r²SCAN+rVV10 run on SrO(100) [Fm-3m] with a BaSnO3(100) [Pm-3m] overlayer finished: interfacial work of separation = 1.25 J/m², shortest interatomic distance across the interface = 2.25 Å, interfacial dipole shift = 2.72 eV
r²SCAN+rVV10 run on Fm-3m LiF(100) on P21/c ZnAs2(100) finished: interfacial work of separation = 0.173 J/m², shortest interatomic distance across the interface = 2.69 Å, interfacial dipole shift = -0.707 eV
r²SCAN+rVV10 run on TbAs(100) [Fm-3m] with a LaS(100) [Fm-3m] overlayer finished: interfacial work of separation = 1.81 J/m², shortest interatomic distance across the interface = 2.91 Å, contact potential difference Φ(LaS) − Φ(TbAs) = -1.94 eV
r²SCAN+rVV10 run on Fm-3m TaN(100) on I4/mmm CaO2(001) (remark: this method failed a lab check: work of separation) finished: interfacial work of separation = 5.22 J/m²
r²SCAN+rVV10 run on AlInP2(100) [P-4m2] [zincblende (110)] with an InF3(01-12) [R-3c] overlayer finished: interfacial work of separation = 1.41 J/m², shortest interatomic distance across the interface = 1.74 Å, interfacial dipole shift = -0.129 eV
r²SCAN+rVV10 run on ZrRh3(111) [Pm-3m] with a Ti2InN(0001) [P63/mmc] overlayer finished: interfacial work of separation = 5.22 J/m², shortest interatomic distance across the interface = 2.42 Å, contact potential difference Φ(Ti2InN) − Φ(ZrRh3) = 0.406 eV
r²SCAN+rVV10 run on Pm-3m VIr3(111) on P6222 NbSi2(0001), fit 2 finished: interfacial work of separation = 5.50 J/m², shortest interatomic distance across the interface = 2.38 Å, contact potential difference Φ(VIr3) − Φ(NbSi2) = 1.28 eV
r²SCAN+rVV10 run on Rb2CaH4(001) [I4/mmm] with an InSb(110) [F-43m] overlayer finished: interfacial work of separation = 0.165 J/m², shortest interatomic distance across the interface = 3.61 Å, interfacial dipole shift = 0.594 eV
r²SCAN+rVV10 run on Y2O3(110) [Ia-3] with a CdF2(110) [Fm-3m] overlayer finished: interfacial work of separation = 2.24 J/m², shortest interatomic distance across the interface = 2.16 Å, interfacial dipole shift = 0.770 eV
r²SCAN+rVV10 run on MoO3(100) [Pnma] with a Ti2AlC(0001) [P63/mmc] overlayer (remark: this method failed a lab check: work of separation) finished: interfacial work of separation = 4.98 J/m²
r²SCAN+rVV10 run on CaO(100) [Fm-3m] with a ScSb(100) [Fm-3m] overlayer (remark: this method failed a lab check: work of separation) finished: interfacial work of separation = 0.704 J/m²
r²SCAN+rVV10 run on AlSb(100) [F-43m] with a CuAl2(211) [I4/mcm] overlayer, lattice match 2 (remark: this method failed a lab check: work of separation) finished: interfacial work of separation = 1.23 J/m²
r²SCAN+rVV10 run on Bi2Al4O9(100) [Pbam] with a CdSnP2(110) [I-42d] overlayer finished: interfacial work of separation = 0.757 J/m², shortest interatomic distance across the interface = 1.62 Å, interfacial dipole shift = 1.42 eV
r²SCAN+rVV10 run on Ir(111)/TiO2-ended BaTiO3(001) (cubic perovskite type) interface (remark: this method failed a lab check: a work of adhesion's change between two substrates) finished: interfacial work of separation = 1.71 J/m², work of adhesion (capped at twice the metal surface energy) = 1.71 J/m², Young contact angle θ_Y = 114 degrees
r²SCAN+rVV10 run on Fm-3m TiN(100) on P21/c ZrO2(110) (remark: this method failed a lab check: work of separation) finished: interfacial work of separation = 1.32 J/m²
r²SCAN+rVV10 run on CsPbCl3(100) [Pm-3m] with a BaMoO4(001) [I41/a] overlayer finished: interfacial work of separation = 0.482 J/m², shortest interatomic distance across the interface = 3.12 Å, interfacial dipole shift = 0.697 eV